DFT results

We ran LAK on r²SCAN geometries on an O atom (bonded to 2 In, 1 Ga and 1 Zn at 1.87 to 2.59 Å) in amorphous oxide with a metal composition of In:Ga:Zn = 2:1:1 (defect-free, melt-quenched sample 7) (remark: such values missed their lab check; a learned potential made the glass) and found that its C_Q (e²qQ/h) of ¹⁷O is -2.70 MHz.
When the initial uptake of triethylaluminium after the inhibitor aniline (100 Pa; a layer with a one-molecule gap in each cell wherever it stays) on bare W(110) versus amorphous SiO2 with 4.1 OH per nm² (precursor at 10 Pa) is calculated with transition-state theory on r²SCAN+rVV10 (no better than guessing on published processes) (remark: this method missed its lab check on sticking probabilities; first steps on ideal surfaces, not a film's selectivity; one patch of a glass that a learned potential made; the slab has a lower form; this approach missed its lab check on selectivity; uptake on W(110) may be too high), the decadic logarithm of the uptake rate ratio r(W(110))/r(SiO2) at 150 °C is 0.0, the decadic logarithm of the uptake rate ratio r(W(110))/r(SiO2) at 250 °C is 0.0 and the decadic logarithm of the uptake rate ratio r(W(110))/r(SiO2) at 350 °C is 0.0.
We ran dielectric-dependent range-separated hybrid r²SCAN on an adatom of Zr on free-standing monolayer 2H-MoS2 (remark: the same atoms are lower as another defect; such values missed their lab check) and found that its donor level (1+/0) above Ev is 1.67 eV, its donor level (1+/0) below Ec is 1.08 eV, its position of the +1/0 defect transition level relative to E_vac is -4.99 eV, its acceptor level (0/1-) above Ev is 2.61 eV, its acceptor level (0/1-) below Ec is 0.14 eV and its position of the 0/-1 defect transition level relative to E_vac is -4.05 eV.
We ran HSE06 on r²SCAN geometries on an O atom (bonded to 1 In, 1 Ga and 1 Zn; 3.79 Å from the defect) at interstitial H (charge +1; as a hydroxyl; nearest metals Ga at 2.3 Å, Ga at 2.7 Å, Zn at 2.7 Å, In at 2.8 Å and Zn at 3.0 Å) in non-crystalline InGaZnO4 formed by cooling at 270 kelvin per picosecond (remark: such values missed their lab check; a learned potential made the glass) and found that its C_Q (e²qQ/h) of ¹⁷O is 4.11 MHz.
When an antiparallel bilayer of MgCl2 on H-MoTe2 in AbA CbA stacking (atomic planes listed from the bottom, A/B/C for anions, layers strained to share one in-plane unit cell) is calculated with DFT (LDA) (remark: not checked against measurements), the vacuum-aligned VBM (upper-side vacuum) is -4.986 eV and the conduction band minimum relative to the top vacuum level is -3.815 eV.
When an O atom (bonded to 3 In and 1 Zn; 3.74 Å from the defect) at an O vacancy (charge +2; the missing O was bonded to 2 In and 2 Zn; nearest metals Zn at 2.3 Å, In at 2.6 Å, Zn at 2.8 Å, In at 2.8 Å and Ga at 3.1 Å) in amorphous oxide with a metal composition of In:Ga:Zn = 5:1:3 is calculated with DFT-r2SCAN (remark: not checked against measurements; a learned potential made the glass; includes a lasting rearrangement of the glass; without the cell's charged background, about 0.2 eV higher per unit of positive charge; with the core hole its sign may differ), the initial-state ΔBE(O 1s) vs. the O mean in the defect-free film is 0.54 eV and the change in the atom's initial-state O 1s binding energy on introducing the defect is 0.12 eV.
We ran rev-vdW-DF2//r²SCAN+rVV10 on tricarbonyl(trimethylenemethane)ruthenium adsorbed on a full inhibitor layer of 1,2,4-triazole (bound by triazole → C2H3N3*; 3.8 per nm²) on clean Ru(0001) surface (supercell area of 1.57 nm²) (remark: not checked against measurements; the adsorbed precursor has a lower state, perhaps behind a barrier) and found that its ΔE_ads for the molecularly adsorbed state (negative = stable) is -0.57 eV.
When the C_Al–H_i pair in α-Al2O3 (charge 0, atom: Al with 6 O at 1.77 to 2.23 Å, 2.7 Å from the defect) is calculated with PBEsol ΔSCF on r²SCAN geometries (remark: such values missed their lab check, which had only other elements), the binding-energy shift of the Al 2p photoemission peak from its position in the defect-free material is 0.00 eV.
We ran HISS on the B_Si–H_i pair in α-quartz SiO2 [P3221] (μ_tot(q = -1) = 1 μB, μ_tot(q = -2) = 0 μB) (remark: one charge is never the lowest (negative U); it has rearranged away from the named sites; the pair isn't bound at some charges; such values missed their lab check) and found that its vertical absorption energy for exciting an electron from the defect at charge -2 to the conduction band is 5.55 eV and its vertical PL energy, valence band hole captured by the defect at q = -2 is 3.42 eV.
We ran r²SCAN+rVV10 on Sn in place of Ti at the head-to-tail 90° domain wall on (101) in tetragonal PbTiO3 (charge 0, defect at (0.5, 0.5, 0.5) of the non-polar parent's cell, one defect per 89 Å² of wall) (remark: not checked against measurements; a lower bound) and found that its largest overall uphill energy for the domain wall to get past the defect, easier of the two directions is 0.195 eV, its overall activation energy for the domain wall to cross the defect, harder direction is 0.195 eV and its barrier to domain-wall motion in the defect-free reference, same wall area is 0.043 eV.
When an O vacancy with added F near the interface of amorphous HfO2 on monolayer MoS2 (z = 1.1 Å into amorphous HfO2, with z = 0 at interface 1) is calculated with HSE06+D3(BJ) (remark: one site in one model; the defect moves or rebonds away from this site; a lower structure may be missing; not checked against measurements), the passivation reaction energy (negative if exothermic) exchanging atoms with F2 molecules (Fermi level at mid-gap of monolayer MoS2) is -3.49 eV and the passivation reaction energy (negative if exothermic) from HF, releasing 1/2 H2 (Fermi level at mid-gap of monolayer MoS2) is -0.59 eV.
When the [1-11]-oriented step edge on the (110) face of MoSi2 (C11b structure, unreconstructed, one layer high, from the vicinal (4 3 -1) surface with terraces 13.7 Å wide, second lowest-energy edge termination in PBEsol at midway chemical potentials, whose least coordinated atom is Si with 5 neighbours, with 1 more Si atom per period than the crystal and its terraces would have) is calculated with DFT-PBEsol, the E_step(unrelaxed) − E_step(relaxed) per step period is 106 meV, the broken-bond count per step-edge repeat length (terrace contribution subtracted, neighbour cut-off 3.13 Å) is 4, the period along the step edge is 4.52 angstrom and the height of the surface step is 2.26 angstrom.
We ran DFT-r2SCAN on an In atom (bonded to 5 O and 1 H; to 6 O without the defect; 2.13 Å from the defect) at an O vacancy holding one H (charge +1; as H on metal; the missing O was bonded to 3 In; nearest metals In at 2.1 Å, In at 2.3 Å, In at 2.6 Å, In at 2.9 Å and In at 3.3 Å) in amorphous oxide with a metal composition of In:Ga:Zn = 5:1:6 (remark: such values missed their lab check, which had only other elements; a learned potential made the glass; the sign means little, as η is near 1) and found that its C_Q(¹¹⁵In) is 290 MHz and its EFG asymmetry parameter η is 0.92.
We ran DFT-r2SCAN on an O atom (bonded to 2 Ga and 1 Zn at 1.85 to 1.96 Å) in amorphous Ga-Zn oxide (Ga:Zn = 1:1) (defect-free, quenched sample 2) (remark: such values missed their lab check; a learned potential made the glass) and found that its C_Q (e²qQ/h) of ¹⁷O is 4.65 MHz and its EFG asymmetry parameter η is 0.45.
We ran DLPNO-CCSD(T)/CBS//B3LYP-D4 plus ωB97M-V/SMD solvation on the aqueous reaction with reactants H2O and SiCl(OSiH3)3 and products SiH3(OH) and SiCl(OH)(OSiH3)2 (non-ionized species at 1 mol·L⁻¹ in pure water, solvent not modeled explicitly) (remark: checked against only a few measurements) and found that its reaction free energy at 25 °C is 10.2 kJ mol⁻¹.
When an In atom (with a share of the trapped electrons; neighbours O at 2.10, 2.12, 2.16 and 2.35 Å; nearest metal Ga at 2.74 Å; 1.77 Å from the defect) at an O vacancy holding one H (charge -1; as H on metal; the missing O was bonded to 1 In and 2 Ga; nearest metals Ga at 1.7 Å, In at 1.8 Å, Ga at 2.3 Å, Ga at 3.2 Å and Ga at 3.3 Å) in amorphous oxide with a metal composition of In:Ga:Zn = 1:4:1 is calculated with r²SCAN ΔSCF (remark: not checked against measurements; a learned potential made the glass; metals trap two of the electrons, and in HSE06 such forms are almost never as stable as charge +1; without the cell's charged background, about 0.2 eV higher per unit of positive charge), the ΔBE(In 3d) relative to the In mean in the defect-free film is -0.49 eV.
We ran DFT-r2SCAN on a Ga atom (bonded to 6 O; to 5 O without the defect; 3.89 Å from the defect) at an O vacancy holding one H (charge -1; as H on metal; the missing O was bonded to 3 Ga; nearest metals Ga at 1.7 Å, Ga at 1.9 Å, Ga at 2.3 Å, Ga at 3.4 Å and Ga at 3.6 Å) in glassy Ga2O3 (remark: such values missed their lab check; a learned potential made the glass; metals trap two of the electrons, and in HSE06 such forms are almost never as stable as charge +1) and found that its ⁷¹Ga QCC (C_Q) is 6.2 MHz and its EFG asymmetry parameter η is 0.76.
When Co(0001) with adsorbed Co(CH2CHCH2)(CO) is calculated with rev-vdW-DF2 (remark: this method missed its lab check), the E_f (vs. Co(s), CH4(g), H2O(g), H2(g)) is 3.96 eV.
When the gas-phase dissociative electron attachment e⁻ + MoCp → Mo⁻ + Cp is calculated with r²SCAN-D4//ωB97X-D3(BJ) (remark: not checked against measurements), the Eth (thermochemical, 0 K) is 1.77 eV.
We ran TASK on r²SCAN geometries on InGaZnO4 (R3m) with W on 11.1% of the Zn sites (1.4×10²¹ cm⁻³) (crystal with Ga and Zn in separate layers, periodic array of neutral dopants, at the undoped r2SCAN lattice, site symmetry m, no spin-orbit coupling) (remark: the same calculation in HSE06 missed its lab check) and found that its absorption-edge blueshift of the pristine host in the rigid-band approximation (RBA) at equivalent electron doping is 1.798 eV, its Drude effective mass of the dopant-free host with as many conduction electrons, modelled with rigid bands is 0.639 m_0 and its unscreened Drude plasma frequency of the pure host with equivalent rigid-band electron doping is 2.43 eV.
When an F atom (in a molecule with no bond to the surface; bonded to Cl; F-Cl 1.69 Å) of intact adsorbed ClF3 on Ir(111), with a quarter layer of O in fcc hollows (2×2) (coverage 0.98 per nm²) is calculated with r²SCAN+rVV10 (remark: partly dissociated, with a bond stretched by over 18%; at best metastable, as a reacted form is lower), the vertical distance above the highest heavy atom of the adsorbate-free surface is 3.4 angstrom.
We ran r²SCAN-D4//ωB97X-D3(BJ) on gaseous InMe(SiMe3) (name: methyl(trimethylsilyl)indium) (remark: not checked against measurements) and found that its IE_v is 6.27 eV, its adiabatic ionization potential is 5.43 eV, its vertical electron affinity (VEA) is 0.62 eV, its EA (adiabatic) is 1.22 eV and its anion VDE is 1.53 eV.
We ran DFT-r2SCAN on TiN [Fm-3m] (tensile loading in the [210] direction, uniaxial stress state) (remark: past the first instability in r2SCAN) and found that its elastic strain energy per atom under a tensile strain of 12.5% is 162.7 meV/atom, its elastic strain energy per atom under a tensile strain of 15% is 214.9 meV/atom, its elastic strain energy per atom under a tensile strain of 17.5% is 267.2 meV/atom and its elastic strain energy per atom under a tensile strain of 20% is 318.2 meV/atom.
When the reaction [C5H7O2]* + HfCp(NMe2)3 → NMe2* + [C5H7O2]Hf(C5H5)(NMe2)2* (HfCp(NMe2)3 = (cyclopentadienyl)tris(dimethylamido)hafnium) at a full inhibitor layer of acetylacetone (enol) (bound by Hacac → C5H7O2* + ½ H2; 2.7 per nm²), less one molecule per cell, on clean Cu(111) surface (supercell area of 1.48 nm²) is calculated with optB88-vdW//r²SCAN+rVV10 (remark: not checked against measurements; a product has no bond to the surface, and might desorb), the energy change of reaction from isolated reactants to adsorbed products is -1.85 eV.